First-principles data

| compound | case | method | remark | result |
|---|---|---|---|---|
| gaseous CF3 | name: trifluoromethyl radical | CCSD(T)//ωB97X-D3(BJ) | not checked against measurements | VIE 11.11 eV; vertical first electron affinity 0.48 eV; anion VDE 3.03 eV |
| gaseous MoH(CO)3 | name: tricarbonylhydridomolybdenum | r²SCAN-D4//ωB97X-D3(BJ) | not checked against measurements | VIE 8.32 eV; ionization energy (adiabatic) 7.38 eV; vertical first electron affinity 2.25 eV; adiabatic electron affinity (EA_a) 3.01 eV; anion VDE 3.32 eV |